DFT results

With r²SCAN, we obtain for a Ga atom (bonded to 4 O; to 5 O without the defect; 3.81 Å from the defect) at interstitial H (charge +1; as a hydroxyl; nearest metals Ga at 2.3 Å, Zn at 2.6 Å, In at 2.8 Å, In at 2.9 Å and In at 3.0 Å) in amorphous InGaZnO4 (remark: not checked against measurements; a learned potential made the glass; includes a lasting rearrangement of the glass; without the cell's charged background, about 0.2 eV higher per unit of positive charge; with the core hole its sign may differ) an initial-state Ga 1s core-level binding energy shift relative to the Ga average in the defect-free film of 0.08 eV and an initial-state Ga 1s core-level shift (CLS) from the same atom's binding energy in the pristine structure of 0.18 eV.